DFT results

[r2SCAN meta-GGA] AgKF5 (space group C2/m): average Bader volume of K = 18.8 Å³, average Bader volume of Ag = 10.8 Å³, average Bader volume of F = 14.7 Å³
[r2SCAN meta-GGA] Ni2MgSr2 (space group Immm): average Bader volume of Sr = 21.4 Å³, average Bader volume of Mg = 14.9 Å³, average Bader volume of Ni = 31.4 Å³
[r2SCAN+rVV10] C16H10F4O2S2 (space group C2/c): average Bader volume of C = 9.1 Å³, average Bader volume of H = 6.0 Å³, average Bader volume of O = 18.8 Å³, average Bader volume of S = 25.6 Å³, average Bader volume of F = 15.8 Å³
[r2SCAN meta-GGA] CsRb2KTe2O6 (space group P321): average Bader volume of Cs = 36.3 Å³, average Bader volume of Rb = 28.3 Å³, average Bader volume of K = 19.4 Å³, average Bader volume of Te = 27.4 Å³, average Bader volume of O = 19.4 Å³
[r2SCAN+rVV10] Dy12C6I17 (space group C2/c): average Bader volume of Dy = 17.0 Å³, average Bader volume of C = 15.2 Å³, average Bader volume of I = 45.1 Å³
[r2SCAN+rVV10] BiSr2BaN (space group P4/mmm): average Bader volume of Ba = 27.8 Å³, average Bader volume of Sr = 21.2 Å³, average Bader volume of Bi = 58.9 Å³, average Bader volume of N = 21.0 Å³
[r2SCAN+rVV10] SrPb2As2 (space group R-3m): average Bader volume of Sr = 19.7 Å³, average Bader volume of Pb = 30.9 Å³, average Bader volume of As = 34.1 Å³
[r2SCAN+U] GaFeSr2O5 (space group Cmc21): average Bader volume of Sr = 15.6 Å³, average Bader volume of Fe = 8.4 Å³, average Bader volume of Ga = 8.5 Å³, average Bader volume of O = 14.0 Å³
[r2SCAN meta-GGA] Ir2NpP2 (space group P4/nmm): average Bader volume of Np = 18.8 Å³, average Bader volume of Ir = 17.8 Å³, average Bader volume of P = 13.6 Å³
[r2SCAN meta-GGA] Ti5S8 (space group C2/m): average Bader volume of Ti = 9.1 Å³, average Bader volume of S = 23.8 Å³
[r2SCAN meta-GGA] La3Mg3Pt2Cu (space group P-62m): average Bader volume of La = 23.8 Å³, average Bader volume of Mg = 9.5 Å³, average Bader volume of Pt = 36.5 Å³, average Bader volume of Cu = 39.7 Å³
[r2SCAN meta-GGA] La3Ag4Ga2 (space group C2/m): average Bader volume of La = 23.5 Å³, average Bader volume of Ag = 25.4 Å³, average Bader volume of Ga = 23.4 Å³